Simulation summary

TASK gives a (001) slab of francium tin iodide (Fr₂SnI₄) [I4/mmm, #139] (thickness t = 9.6 Å) an electron affinity of 2.54 eV. r2SCAN+SOC predicts that a (100) slab of strontium indium iodide (SrIn₂I₄) [C2/m, #12] (thickness t = 18.2 Å) has an electron affinity of 3.11 eV. WC predicts that the (101) surface of BeCu2I4 [I-42m] (21.0 Å film) has an electron affinity of 3.04 eV. HISS predicts that a (010) slab of SrHN [Cmcm, #63] (thickness t = 12.6 Å) has an electron affinity of 1.04 eV. HSE12s predicts that a (010) slab of cesium zinc arsenide (CsZnAs) [C2/m, #12] (thickness t = 6.3 Å) has an electron affinity of 2.65 eV. PBEsol gives a (010) slab of GaCa₂GeAs [P2₁/m, #11] (thickness t = 4.1 Å) an electron affinity of 2.60 eV. HSE12 gives a slab cut parallel to the (010) plane of beryllium mercury telluride (BeHg₄Te₅) (roughly 9 angstroms thick, using the ordered phase's crystallographic axes, outermost tellurium atoms replaced by selenium) an electron affinity of 4.21 eV. r2SCAN gives a (100) slab of Ga₄InP₄Sb [Imm2, #44] (thickness t = 7.9 Å) an electron affinity of 3.91 eV. mBEEF gives a (112̄0) slab of calcium silver selenide (CaAg₂Se₂) [P3̄m1, #164] (thickness t = 8.6 Å) an electron affinity of 3.66 eV. PBEsol gives a selenium-for-sulfur substitution in a sheet of zirconium disulphide (ZrS₂) (Se doping level: 3.12%) an electron affinity of 5.35 eV. r2SCAN gives a (010) slab of CaKBrI₂ [P2₁/m, #11] (thickness t = 4.6 Å) an electron affinity of 2.15 eV. PBEsol+D3(BJ) gives a (112̄0) slab of Zn₄MgS₄Te [R3m, #160] (thickness t = 5.9 Å) an electron affinity of 3.02 eV. PBEsol predicts that a (001) slab of calcium metavanadate (CaV₂O₆) [C2/c, #15] (thickness t = 11.1 Å) has an electron affinity of 4.28 eV. HSE06 predicts that a (110) slab of magnesium yttrium telluride (MgY₂Te₄) [C2/m, #12] (thickness t = 12.2 Å) has an electron affinity of 3.66 eV. optB88-vdW predicts that a (100) slab of potassium palladium sulfide (K₂PdS₂) [Immm, #71] (thickness t = 7.2 Å) has an electron affinity of 2.64 eV. PBEsol gives a (100) slab of lithium radium tin selenide (Li₂RaSnSe₄) [I4̄2m, #121] (thickness t = 10.7 Å) an electron affinity of 4.05 eV. BEEF-vdW gives a (111) slab of vacancy-ordered double perovskite rubidium hexachlorozirconate (thickness t = 11.7 Å) an electron affinity of 3.48 eV. PBEsol predicts that the (100) surface of RbLiZnO2 [C2/m] (14.3 Å film) has an electron affinity of 1.19 eV. r2SCAN predicts that a (010) slab of RbCsHOCl [Cm, #8] (thickness t = 6.5 Å) has an electron affinity of 1.40 eV. SCAN gives a (112̄0) slab of ordered Mg₀.₅Hg₀.₅Te [P3m1, #156] (thickness t = 6.9 Å) an electron affinity of 3.83 eV. HSE06 gives a (101̄0) slab of rubidium vanadium bromide (RbVBr₃) [P6₃/mmc, #194] (thickness t = 12.7 Å) an electron affinity of 1.33 eV. r2SCAN+rVV10 predicts that a (100) slab of K₅H₄F [Immm, #71] (thickness t = 7.8 Å) has an electron affinity of 0.53 eV. HSE06 predicts that a (001) slab of barium titanium sulfide (BaTiS₄) [C2/c, #15] (thickness t = 13.9 Å) has an electron affinity of 3.50 eV. PBEsol predicts that a (112̄0) slab of AuLaAsH [P3m1, #156] (thickness t = 10.8 Å) has an electron affinity of 4.07 eV. rVV10 gives a freestanding sheet of InSbTe₃ [Pnma, #62] (1-layer-thick film) an electron affinity of 4.31 eV. LAK predicts that a (100) slab of lead mercury sulfide (Pb₂HgS₃) [C2/m, #12] (thickness t = 12.0 Å) has an electron affinity of 3.20 eV. r2SCAN gives a (112̄0) slab of CuPt-ordered GaP₀.₅As₀.₅ [R3m, #160] (thickness t = 5.9 Å) an electron affinity of 4.85 eV. HSE06+D3(BJ) predicts that a freestanding sheet of VSe₂H [R3m, #160] (5L) (remark: doubtful) has an electron affinity of 4.15 eV. r2SCAN+D3(BJ) predicts that a (100) slab of strontium dioxide (SrO₂) [Cmcm, #63] (thickness t = 5.2 Å) has an electron affinity of 1.16 eV. mBEEF predicts that a (100) slab of YBaNO [Pca2₁, #29] (thickness t = 10.7 Å) has an electron affinity of 1.48 eV. BEEF-vdW gives the (001) surface of MgFeF4 [C2/c] (7.1 Å film) an electron affinity of 4.85 eV. HSE06 predicts that a (112̄0) slab of InCdPSe [R3m, #160] (thickness t = 4.2 Å) has an electron affinity of 3.43 eV.